Computed values

When tetragonal In$_4$YLa$_3$ in P4/mmm (+4.5% axial strain in the [100] direction) is calculated with DFT (PBEsol), the volume is 29 Å³ per atom. When rhombohedral Zn$_2$Pb$_2$S$_3$Se in R3m is calculated with TASK, the theoretical band gap is 0.8 eV.